Calculated properties

We ran r²SCAN+rVV10 on hexagonal In2Se3(10-10) on top of cubic AlAs(110) and found that its work of interfacial separation is 0.726 J/m^2, its shortest nearest-neighbor distance across the interface is 2.39 Å and its potential step due to the interface dipole is 0.0364 eV.